Computed values

W₂Ta₂CN₃ [Cmm2], Nb_{W} center, 1 in 8 by r2SCAN meta-GGA (remark: doubtful) => DOS within ~0.4 eV of EF 0.184 states/eV per atom
GeSb2Se4 [R3m], sheet, 1 layer by r2SCAN+rVV10 (remark: doubtful: it includes the strain energy of another functional's geometry) => formation energy from the elements -0.19 eV atom⁻¹
Zr₃GeO₈ [P2/m] by DFT (PBEsol) => density 5.501 g/cm^3, mean nearest-neighbour distance 2.005 Å, a 4.743 Å, b 3.175 Å, unit cell dimension c 9.510 Å, ∠(a, c) of the conventional cell 90.98 degrees
L12 AuAg₃ [Pm3̄m] by PET-OMat-S (machine-learned potential) => bulk elastic modulus 97 GPa